crystal  space group  system  functional  remark  result  experiment
CrVO3  R3c, No. 161  [1-100], [11-20] shear strain component = +4.5%  PET-OMat-S (machine-learned potential)  -  E_strain 5.283 meV atom⁻¹; tangential stress 3.673 GPa  -
AlB2  P6/mmm  -  PBE  -  formation energy 0.0 eV atom⁻¹  formation enthalpy -67 kJ/mol (hexagonal)
YSc2N3  P2_1/m, No. 11  -  PBEsol  -  cell volume per atom 12 A^3/atom  -
TiNbGeSi3  C2  -  SevenNet-0 (machine-learned potential)  -  lowest zone-centre optic mode frequency (negative when imaginary) 100.3 cm-1  -
SrHfTe6  -  2D sheet  r2SCAN  -  average DOS within approximately ±0.2 eV of the Fermi level 0.340 states/eV per atom  -
CuAlI3Br  Cm, No. 8  -  LDA  -  cell volume per atom 28 A^3/atom  -
Mg4CuGaO6  P2/m, No. 10  under 4 GPa pressure  PBE  -  theoretical band gap E_g 0.4 eV  -
Fe3CoPt4Ag4  Pmm2, No. 25  -  PBE  -  theoretical band gap E_g 0.0 eV  -
Hf2ZrTiO8  P-42m, No. 111  -2% [110] uniaxial strain  PBEsol  -  lattice parameter along the a axis 5.013 angstrom; unit-cell parameter c 5.050 angstrom; density 8.170 g/cm3; ⟨d_NN⟩ 1.983 angstrom; shortest Hf–neighbor distance in the first coordination shell 2.053 angstrom; distance from hafnium to the furthest atom in its first coordination sphere 2.339 angstrom  -
Si5Ge3  P-43m  -2.25% uniaxial strain along [110]  r2SCAN  -  lowest zone-centre optic mode frequency (negative when imaginary) 105.5 cm-1  -
CaMgTe2Se8  I-4  at 8 GPa  PET-MAD-S 1.6 (machine-learned potential)  -  cell volume per atom 23 A^3/atom  -
SnZnSe2  P-6m2, No. 187  -  r2SCAN+rVV10+SOC  -  cell volume per atom 30 A^3/atom  -
InGa2Al2P5  R3m, No. 160  -  PBE  -  cell volume per atom 22 A^3/atom  -
VTaTe4  P2/m, No. 10  -  PBE  doubtful: it includes the strain energy of another functional's geometry  formation energy -0.3 eV atom⁻¹  -
2H-SiC  P63mc  -1.5% uniaxial strain along [11-20]  PBE+D3  -  lowest zone-centre optic mode frequency (negative when imaginary) 256.6 cm-1  -
TiTaNbCo9  Amm2, No. 38  +2% [100] uniaxial strain  PBE  doubtful: the cells may be in different spin or electronic states, so their differences needn't come from the stated change  magnetization M 0.5 Bohr magnetons per atom  -
Cu2ZnSnO4  P-3m1  -0.5% biaxial strain in the (0001) plane  PBEsol  -  out-of-plane strain ε_⊥ for the (0001) orientation 0.347 %  -
TiPt4Te6Se4  P3m1, No. 156  under biaxial strain of +1.2% in the (0001) plane  rev-vdW-DF2  -  cell volume per atom 24 A^3/atom  -
ordered Sn0.375Si0.625  Cm, No. 8  -  PET-OMat-S (machine-learned potential)  -  cell volume per atom 26 A^3/atom  -
LiAlNb2O6  Pmm2, No. 25  under 8 GPa pressure  PBEsol  -  average DOS within approximately ±0.2 eV of the Fermi level 0.396 states/eV per atom  -
Ba2ZrTiO6  P4/mmm, No. 123  -  PBE  -  cell volume per atom 14 A^3/atom  -
TaVCN  Pmm2, No. 25  -0.75% [100] uniaxial strain  r2SCAN  -  average DOS within approximately ±0.2 eV of the Fermi level 0.637 states/eV per atom; E_strain 1.395 meV atom⁻¹; tension-positive uniaxial stress -5.919 GPa  -
Ga2PAs  P-4m2  +1% biaxial strain in the (100) plane  PBEsol  -  lowest zone-centre optic mode frequency (negative when imaginary) 68.94 cm-1  -
TiNbO4  Cmmm, No. 65  -  PBEsol  doubtful: it includes the strain energy of another functional's geometry  formation energy -2.9 eV atom⁻¹  -
Li6BiAsO8  P2, No. 3  -  SevenNet-l3i5 (machine-learned potential)  without LO-TO splitting  ω_max(Γ) 673 cm-1  -
cubic perovskite RbMgF3  Pm-3m  -  r2SCAN+D4  -  lowest zone-centre optic mode frequency (negative when imaginary) 156.2 cm-1; average electronic part of the relative permittivity 2.149; n_∞ (orientational average) 1.466; birefringence (n_e − n_o) 0.000  -
Na5PF2  P4/mmm, No. 123  -  r2SCAN+D3(BJ)  -  lattice parameter along the a axis 4.523 angstrom; unit-cell parameter c 7.735 angstrom; density 1.930 g/cm3; ⟨d_NN⟩ 2.356 angstrom; shortest Na–neighbor distance in the first coordination shell 2.247 angstrom; distance from sodium to the furthest atom in its first coordination sphere 2.299 angstrom  -
GaBAs2  R3m, No. 160  under biaxial strain of +2% in the (10-10) plane  HSE06  doubtful: the step to a band edge, which was taken from another method's bands, may not hold here  theoretical lowest direct band-gap energy E_dir 0.774 eV  -
PbCdS2  P3m1  -  GLLB-SC  doubtful  electron effective mass 0.48 m_e  -
Cd3ZnS3Se  R3m  -  PET-OMAD-S (machine-learned potential)  -  lowest zone-centre optic mode frequency (negative when imaginary) 48.80 cm-1  -
W3MoS4Se4  Pm, No. 6  -  PBE+D3(BJ)  -  theoretical lowest direct band-gap energy E_dir 1.194 eV  -
HfZrO4  Pc  at 12 GPa  HSE06@PBE  -  theoretical lowest direct band-gap energy E_dir 6.272 eV  -